First-principles data

We ran r2SCAN meta-GGA on the (001) Pd<sub>2</sub>Tb<sub>5</sub>Sb surface (I4/mcm) (remark: on the Sb side of (001), S next to Tb, H to Pd and Tb) and found that its dissociative chemisorption energy of H<sub>2</sub>S with fragments on neighbouring sites at the r²SCAN level is -2.39 eV. We ran r2SCAN meta-GGA on the (111) cubic Laves phase Mo<sub>2</sub>Zr surface and found that its surface energy σ is 2.88 J/m^2. Experimentally, BaSn2S5 (orthorhombic) has a band gap of 2.35 eV (single crystal, approximate value). We ran HSE06 hybrid DFT on BaSn2S5 (Pccn) and found that its computed band gap is 2.52 eV. When FeW<sub>7</sub>Ta<sub>24</sub> (Fmmm) is calculated with r2SCAN meta-GGA, the shear modulus is 74 GPa and the Young's modulus is 200 GPa. When Bi2(SeO4)(TeO3)2 (C2/c) is calculated with r2SCAN meta-GGA, the magnetic moment per atom is 0.00 μ_B/atom. When AgSbSe (Pnma) is calculated with HSE06 with spin-orbit coupling where it matters, at 300 K, the hole density-of-states effective mass (HSE06) is 0.29 m_0. When GaSc<sub>3</sub>C (Pm-3m) is calculated with r2SCAN meta-GGA, the formation energy from the elements is -0.79 eV/atom. We ran r²SCAN+rVV10 on BeHfB<sub>4</sub> (Cmmm) and found that its B<sub>0</sub> is 229 GPa. We ran r2SCAN meta-GGA on Zr<sub>7</sub>BiSrO<sub>16</sub> (P1) and found that its B<sub>0</sub> is 171 GPa. When the (310) BiSn<sub>5</sub>La<sub>8</sub> surface (I-4) is calculated with r2SCAN meta-GGA (remark: on the first side of (310), next to La), the activation barrier E<sub>a</sub> for NH<sub>3</sub>(ads) dissociation calculated with the r2SCAN functional is 0.57 eV, the dissociative chemisorption energy of NH<sub>3</sub> with fragments on neighbouring sites at the r²SCAN level is -2.74 eV and the E<sub>TS</sub>(NH<sub>3</sub> dissociation, r²SCAN) is -0.49 eV. We ran r2SCAN meta-GGA on an isolated In impurity in AlB2-type NbB<sub>2</sub> (P6/mmm) and found that its indium heat of solution is 4.02 eV, its solution energy of In referenced to its chemical potential at saturation is 4.02 eV and its V(cell with one In solute) − V(pristine cell) is 4.3 Å³. We ran r2SCAN meta-GGA on Tm2Mn2Co15 (R-3m) and found that its B<sub>0</sub> is 160 GPa. We ran r2SCAN meta-GGA on the (110) CdSb<sub>2</sub>O<sub>6</sub> surface (P4<sub>2</sub>/mnm) and found that its surface energy σ is 1.09 J/m^2. We ran HSE06 hybrid DFT on AlNaK<sub>2</sub>As<sub>2</sub> (Ibam) and found that its computed direct band gap is 2.17 eV. When Sb<sub>8</sub>S<sub>3</sub> (R-3m) is calculated with r²SCAN+D4, the shear modulus is 21 GPa and the Young's modulus is 53 GPa. When AgS<sub>2</sub>O<sub>6</sub>F<sub>2</sub> (P2<sub>1</sub>/c) is calculated with r²SCAN+rVV10, the elongation ratio of the Wulff shape is 1.04, the ECS flatness is 1.3, the fraction of the Wulff shape covered by the predominant {hkl} family is 23 %, the Wulff-averaged surface energy is 0.27 J/m^2, the energy of formation of a 5 nm nanocrystal is -1.317 eV/atom and the sphericity Ψ of the equilibrium particle shape is 0.921.